| Compound | Method | Distance to the nearest Pt atom (at its lowest site) [Å] | Height above the clean surface's outermost atom (at its lowest site) [Å] | Bader charge (at its lowest site) [e] | Magnitude of its Hirshfeld spin moment (at its lowest site) [μB] |
|---|---|---|---|---|---|
| a single Pb adatom on Pt(100) | r²SCAN+rVV10 | 2.79 | 2.01 | 0.72 | 0.00 |